DFT results

| compound | space group | case | theory | remark | result |
|---|---|---|---|---|---|
| Si | - | Au substitutional complexed with a N substitutional (Au_Si–N_Si), charge -1, spin 1/2, about Cs symmetry, nucleus: Si with 4 Si at 2.36 to 2.37 Å, 5.9 Å from the atom with the most spin, mean of 2 alike | HSE06 | - | net unpaired spin inside the atomic Voronoi polyhedron 0.034 electrons; s-orbital spin population in the atom's PAW sphere 0.004 electrons; p-orbital spin population in the atom's PAW sphere 0.012 electrons; atomic d spin population ρd (PAW sphere) 0.001 electrons |
| monoclinic HfO2 | P21/c | interstitial O next to interstitial O, charge -1, spin 1/2, about C1 symmetry, nucleus: Hf with 8 O at 2.06 to 2.31 Å, 2.09 Å from the atom with the most spin | HSE06 | this charge is never the stable one | net unpaired spin inside the atomic Voronoi polyhedron -0.015 electrons; s-orbital spin population in the atom's PAW sphere -0.001 electrons; p-orbital spin population in the atom's PAW sphere -0.001 electrons; atomic d spin population ρd (PAW sphere) -0.015 electrons |
| α-quartz SiO2 | P3221 | F substitutional on O complexed with a H interstitial (F_O–H_i), charge +1, spin 1/2, about C1 symmetry, nucleus: Si with 3 O at 1.57 to 1.59 Å and 1 F at 1.79 Å, 1.98 Å from the atom with the most spin | PBEsol on HSE06 geometries | this charge is never the stable one | net unpaired spin inside the atomic Voronoi polyhedron 0.019 electrons |
| 3C-SiC | F-43m | vacancy of C next to a vacancy of Si, 3C polytype, charge -1, spin 1/2, about Cs symmetry, nucleus: C with 3 Si at 1.83 Å, with the most spin | r2SCAN on HSE06 geometries | - | net unpaired spin inside the atomic Voronoi polyhedron 0.642 electrons |
| β-Si3N4 | P63/m | Cr substitutional on Si (Cr_Si), charge +1, spin 1/2, about Cs symmetry, nucleus: Si with 4 N at 1.72 to 1.77 Å, 3.06 Å from the atom with the most spin | PBEsol on HSE06 geometries | - | net unpaired spin inside the atomic Voronoi polyhedron 0.004 electrons |
| ordered Hf0.5Zr0.5O2 | Pc | H interstitial (H_i), polar orthorhombic phase, Hf and Zr in alternate (001) planes, charge 0, spin 1/2, about C1 symmetry, nucleus: Zr with 7 O at 2.05 to 2.25 Å, 3.53 Å from the atom with the most spin | DD-PBE0 on HSE06 geometries | this charge is never the stable one | net unpaired spin inside the atomic Voronoi polyhedron 0.018 electrons |
| zinc-blende Si0.5Ge0.5 | F-43m | vacant Si site complexed with a H interstitial (Va_Si–H_i), an ordered alloy, charge -2, spin 1/2, about Cs symmetry, nucleus: Si with 4 Ge at 2.40 to 2.43 Å, 4.47 Å from the atom with the most spin, mean of 2 alike | DD-PBE0 on HSE06 geometries | - | net unpaired spin inside the atomic Voronoi polyhedron 0.011 electrons |
| sinoite (Si2N2O) | - | vacant Si site (Va_Si), charge -3, spin 1/2, about C1 symmetry, nucleus: Si with 2 O at 1.67 Å and 2 N at 1.67 to 1.74 Å, part of the defect, 1.67 Å from the atom with the most spin | DD-PBE0 on HSE06 geometries | - | net unpaired spin inside the atomic Voronoi polyhedron 0.010 electrons |